compound & space group & method & remark & ΔEf [eV per atom] \\
\hline
Ni4HfP2 & P42/mnm & DFT-r2SCAN & - & -0.80 \\
Sc5SbSe4 & Immm & DFT-r2SCAN & - & -1.67 \\
Ni4NbP2 & P42/mnm & MACE-MPA-0 (machine-learned potential) & - & -0.63 \\
Sc2SbS & R3m & DFT-PBEsol & - & -1.43 \\
ordered Ta2Se1.5S1.5 & Pm & LAK & doubtful: it includes the strain energy of another functional's geometry & -0.91 \\
Sn2ZrHf5Ge & Amm2 & DFT-PBEsol & - & -0.54 \\
SrRh2O6 & P-31m & MACE-MPA-0 (machine-learned potential) & - & -1.33 \\
Al3MnZr3Si2 & P-62m & DFT-HSE06 & doubtful: it includes the strain energy of another functional's geometry & -0.48 \\
AgAuZrHf & P4mm & SCAN+rVV10 & doubtful: it includes the strain energy of another functional's geometry & -0.46 \\
V2TiHfSe8 & C2/m & DFT-r2SCAN & doubtful: it includes the strain energy of another functional's geometry & -1.10 \\
FeAl6 & Cmcm & MACE-MPA-0 (machine-learned potential) & - & -0.21 \\
Ga5CoIr6 & Immm & DFT-HSE06 & doubtful: it includes the strain energy of another functional's geometry & -0.58 \\
CuMgP & P-62m & DFT-PBEsol & - & -0.46 \\
HgCu2SiTeS3 & Cm & DFT-r2SCAN & - & -0.38 \\
Na2TiTeO6 & R-3 & MACE-MPA-0 (machine-learned potential) & - & -2.06 \\
Hf4C2SbAs & P-6m2 & DFT-r2SCAN & - & -1.00 \\
BaSrPt2Al3 & Cm & DFT-PBEsol & - & -0.77 \\
Cu2HfSc3 & P4/mmm & DFT-r2SCAN & - & -0.16 \\
Mo3TaSe6Te2 & P-6m2 & optB88-vdW & doubtful: it includes the strain energy of another functional's geometry & -0.53 \\
Cu4PtTa & F-43m & r²SCAN+SOC & - & -0.20 \\
ordered HgSe0.25S0.75 & Pm & HSE06+D3(BJ) & doubtful: it includes the strain energy of another functional's geometry & -0.25 \\
Nb3TaAsP3 & C2 & DFT-PBEsol & - & -0.99 \\
Ga3CuBa & I4mm & r²SCAN-L & doubtful: it includes the strain energy of another functional's geometry & -0.39 \\
Bi2CdK4 & R-3m & DFT-PBEsol & - & -0.34 \\
Cu2Hf & P6/mmm & DFT-r2SCAN & - & -0.14 \\
Ni2PdFeMn2 & P4mm & SevenNet-0 (machine-learned potential) & doubtful: it relaxed to a cell whose proportions differ from the given one's by over 8% & 0.03 \\
AlMnSi & I4mm & PET-OMat-S (machine-learned potential) & - & -0.42 \\
IrNiCuAg4 & Cm & vdW-DF-C09 & doubtful: it includes the strain energy of another functional's geometry & 0.30 \\
BiSnPd2In & C2/m & SOGGA & - & -0.38 \\
Li3NbO4 & I-43m & DFT-r2SCAN & - & -2.70 \\
Ag4HfSc & P4/mmm & PET-OMAD-S (machine-learned potential) & - & -0.20 \\
Mo4NbTa2Ti & R-3m & DFT (LDA) & doubtful: it includes the strain energy of another functional's geometry & -0.14 \\